Compound & Symmetry & Theory & Remark & Density [g/cm³] \\
\hline
HfCaO$_3$ & I4/mcm & r2SCAN meta-GGA & - & 6.84 \\
RuTa$_3$N & Cmcm & r2SCAN meta-GGA & elastically unstable & 15.1 \\